Simulation summary

| crystal | case | theory | remark | result |
|---|---|---|---|---|
| w-AlN | (Be_Al–Si_Al) defect complex, in its lowest form at each charge | r2SCAN meta-GGA | not checked against measurements | algebraically smallest eigenvalue of Pij, the elastic dipole tensor, in the 0 charge state (positive if the crystal expands) -10.9 eV; middle principal value of the elastic dipole tensor Pij at q = 0 (positive = expands the crystal) -9.9 eV; largest principal value of the elastic dipole tensor in charge state 0 (positive for lattice expansion) -9.1 eV |
| the reaction H2O2* → 2 OH* on Mo(110) precovered with 1.1 PhMe per nm² | 1.75 nm² cell | rev-vdW-DF2 | this method missed its lab check on clean surfaces' barriers; a lower path, on which other bonds change too, may exist; no saddle, as the path falls straight to the products; a reactant or product has no intact minimum | maximum energy along the proposed path relative to the separately adsorbed products 5.16 eV; top of the proposed energy profile, with the gas-phase reactant as the zero of energy -0.99 eV |